Computed values

formula	symmetry	system	method	remark	result
zincblende AlP	-	interstitial silicon atom (Si(i))	DD-RSH-CAM	-	d_min(Si–Al), q = +2 2.57 Å; d_min(Si–P), q = +1 2.26 Å; d_min(Si–P), q = 0 2.27 Å
Al1 As1	-	substitutional silicon on the arsenic site (Si(As))	HSE06	-	d_min(Si–Al), q = 0 2.42 Å; displacement of Si from the lattice site in charge state 0 0.06 Å
ordered Ga0.125Al0.875N	Cm	substitutional silicon on the nitrogen site (Si(N)), chemically ordered alloy, host site 2a with 3 Al/1 Ga coordination, d_avg = 1.91 Å	DD-RSH-CAM	this charge state isn't settled	d_min(Si–Al), q = +1 2.27 Å; displacement of Si from the lattice site in charge state +1 0.09 Å; d_min(Si–Al), q = 0 2.22 Å; displacement of Si from the lattice site in charge state 0 0.10 Å; d_min(Si–Al), q = -1 2.20 Å; displacement of Si from the lattice site in charge state -1 0.03 Å
ordered Sc0.125Al0.875N	Cm	substitutional silicon on the nitrogen site (Si(N)), ordered-alloy cell, site 2a, Al coordination number 4, mean interatomic distance to these Al atoms 1.94 Å	r2SCAN	-	d_min(Si–Al), q = -1 2.25 Å; displacement of Si from the lattice site in charge state -1 0.06 Å